| Crystal | Space group | System | Theory | Remark | Result |
|---|---|---|---|---|---|
| copper dialuminide | I4/mcm, #140 | vacancy-mediated Al self-diffusion jump, 3.07 Å jump with fractional vector -0.32, 0, -0.5 | r2SCAN meta-GGA | not checked against measurements | migration energy Em 1.16 eV |
| W | Im-3m | jump of one solute Cu atom into a neighboring W vacancy, 2.74 Å jump with fractional vector 0.5, 0.5, 0.5 | RPBE | not checked against measurements | migration energy Em 0.47 eV |
| pentatungsten trisilicide | I4/mcm, #140 | vacancy-mediated Si self-diffusion jump, 3.33 Å jump with fractional vector -0.16, -0.16, -0.5, from the 8h Si site to an equivalent one | r2SCAN meta-GGA | not checked against measurements | migration energy Em 2.78 eV |
| Al5W | P6322 | jump of one host Al atom into a neighboring Al vacancy, 2.79 Å jump with fractional vector 0.33, 0.66, 0, from the 6g Al site to an equivalent one | r2SCAN meta-GGA | not checked against measurements | migration energy Em 0.63 eV |
| Ru2Al3 | I4/mmm | jump of one host Al atom into a neighboring Al vacancy, 2.7 Å jump with fractional vector -0.5, -0.5, -0.11, from the 4e Al site to an equivalent one | r2SCAN meta-GGA | not checked against measurements | migration energy Em 0.91 eV |
| rhodium silicide | P2_13, #198 | vacancy-mediated Si self-diffusion jump, 2.9 Å jump with fractional vector 0.18, 0.32, 0.5 | DFT (PBEsol) | not checked against measurements | migration energy Em 0.81 eV |
| MoSi2 | I4/mmm | jump of one host Si atom into a neighboring Si vacancy, 2.58 Å jump with fractional vector 0, 0, 0.33 | r2SCAN meta-GGA | not checked against measurements | migration energy Em 1.35 eV |
| rhodium | Fm-3m, #225 | W solute–vacancy exchange jump into a neighboring Rh site, 2.69 Å jump with fractional vector 0, 0.5, 0.5 | DFT (PBEsol) | not checked against measurements | migration energy Em 2.40 eV |
| silver | Fm-3m, #225 | Co solute–vacancy exchange jump into a neighboring Ag site, 2.9 Å jump with fractional vector 0, 0.5, 0.5 | r2SCAN meta-GGA | not checked against measurements | migration energy Em 0.60 eV |
| LaSi2 | I41/amd | jump of one host Si atom into a neighboring Si vacancy, 2.44 Å jump with fractional vector -0.5, 0, 0.08 | DFT (PBEsol) | not checked against measurements | migration energy Em 0.30 eV |
| ruthenium | P6_3/mmc, #194 | Mn solute–vacancy exchange jump into a neighboring Ru site, 2.64 Å jump with fractional vector 0.33, 0.67, 0.5 | r2SCAN meta-GGA | not checked against measurements | migration energy Em 1.16 eV |
| vanadium trialuminide | I4/mmm, #139 | vacancy-mediated Al self-diffusion jump, 2.78 Å jump with fractional vector -0.5, 0, -0.25, from the 2b Al site to the 4d Al site, D022 structure | r2SCAN meta-GGA | not checked against measurements | migration energy Em 1.01 eV; reverse migration barrier 1.25 eV |
| titanium disilicide | Fddd, #70 | vacancy-mediated Si self-diffusion jump, 2.67 Å jump with fractional vector 0, 0.32, 0, with a the shortest axis and c the longest | RPBE | not checked against measurements | migration energy Em 0.28 eV |
| LiAl | Fd-3m | jump of one host Al atom into a neighboring Al vacancy, 2.75 Å jump with fractional vector -0.25, 0.25, 0.25 | DFT (PBEsol) | not checked against measurements | migration energy Em 0.72 eV |
| iridium | Fm-3m, #225 | Rh solute–vacancy exchange jump into a neighboring Ir site, 2.72 Å jump with fractional vector 0, 0.5, 0.5 | DFT (PBEsol) | not checked against measurements | migration energy Em 2.32 eV |
| HfAl | Cmcm | jump of one host Hf atom into a neighboring Hf vacancy, 4.27 Å jump with fractional vector 0, 0, 1 | DFT (PBEsol) | not checked against measurements; another atom leaves its site on the way | migration energy Em 4.62 eV |